DFT results

Task: estimate the r2SCAN+rVV10 result for InPSeS3 (P1) (at 300 K).
Answer: upper cut-off frequency enclosing 50% of the integrated spectral thermal conductivity κ(ω) 35 cm⁻¹ and upper cut-off frequency enclosing 90% of the integrated spectral thermal conductivity κ(ω) 58 cm⁻¹